Computed values

Task: estimate the LAK + Boltzmann transport with a constant relaxation time result for Td-TaIrTe4 (r2SCAN structure, axes a < b < c) (remark: the same calculation in r2SCAN missed its lab check on Hall coefficients for a constant mean free path; without dispersion, so weakly bound layers or chains may lie too far apart; its Fermi surface is small, so slight doping could change this greatly; a component's sign depends on the scattering that is assumed; so anisotropic that a polycrystal's value can lie far from the mean; numerically unsure, as it hardly conducts in one direction).
Answer: ordinary R_H (B ∥ a, B → 0, 295 K) 924 ×10⁻¹⁰ m³/C, low-field ordinary Hall constant at 295 K for a field applied along the b direction (positive if hole-like) 451 ×10⁻¹⁰ m³/C, low-field ordinary Hall coefficient R_H at 295 K for B ∥ c 87.9 ×10⁻¹⁰ m³/C and orientationally averaged weak-field ordinary Hall coefficient at 295 K 488 ×10⁻¹⁰ m³/C